Calculated properties

Ca8NiZn2 in C2/m
functional: r2SCAN
E_form: -0.05 eV per atom

Co23B6 in Fm-3m
functional: r2SCAN
electric field gradient V_zz at B: 0.41 ×10²¹ V/m²
EFG asymmetry (B): 0.00
magnitude of e²qQ/h at the B site: 0.404 MHz
highest pure quadrupole resonance frequency of boron: 0.202 MHz

C6H6ClN in P21/c
functional: r2SCAN+rVV10
calculated minimum direct band gap: 4.00 eV

Au4InGeSb2 in Fmmm, No. 69
functional: r2SCAN
Im ε_inter at ħω = 3 eV: 7.0
Im ε_inter at ħω = 5 eV: 3.3

Mg4Pd2AgAu in R-3m, No. 166
functional: r2SCAN
Im ε_inter at ħω = 3 eV: 6.0
Im ε_inter at ħω = 5 eV: 2.8

C12H26N6O8 in P-1, No. 2
functional: r2SCAN+rVV10
m_h* at 25° from [1−11]: 9.3 m0
m_h* at 19° from [11−1]: 17 m0

Y2NbIr4Ge3 in P-4m2
functional: r2SCAN
Im ε_inter at ħω = 3 eV: 16
Im ε_inter at ħω = 5 eV: 11

Ca2MnTa2O8 in C2/c, No. 15
functional: r2SCAN+U
G-modulus: 43.9 GPa
E-modulus: 117 GPa
Poisson ratio (ν): 0.33
crystallographic density D_x: 6.33 g/cm³
hydrostatic bulk modulus: 113 GPa
elastic anisotropy (universal index): 0.97

Ca2SnO2Se2 in C2/m, No. 12
functional: r2SCAN
formation energy relative to the convex hull: 58 meV atom⁻¹
cohesive energy: 4.67 eV per atom
crystallographic density D_x: 4.70 g/cm³
formation energy per atom including spin-orbit coupling: -2.076 eV per atom

C8H10CoN4O6S2 in P-1, No. 2
functional: r2SCAN+rVV10
elastic constant C44: 22.8 GPa
elastic constant C55: 17.7 GPa
elastic constant C66: 26.7 GPa
elastic constant C14: 0.0 GPa
elastic constant C15: -7.6 GPa
elastic constant C16: -24.6 GPa

CoNiAs in Pnma
functional: r2SCAN
E_form: -0.13 eV per atom

Zr2Sn3 in C2/m, No. 12
functional: r2SCAN
CIELAB lightness: 80
colour parameter a*: 1
CIELAB b* (+ yellow, − blue): 0.00
chroma C*: 1

Ca2Pt3AgGa4 in P-4m2, No. 115
functional: r2SCAN
bulk modulus: 101 GPa

SrUMoO6 in C2/c, No. 15
functional: r2SCAN+U
formation energy relative to the convex hull: 133 meV atom⁻¹
crystallographic density D_x: 6.18 g/cm³

La8SnAs5 in I-4, No. 82
functional: r2SCAN+rVV10
volume: 28.6 A^3/atom

BiMn3(BO3)4 in C2, No. 5
functional: r2SCAN+U
m_h at 4° to [001]: 1.5 m0
hole effective mass along the b axis: 9.2 m0
hole effective mass at 4° from the normal to the bc plane: 12 m0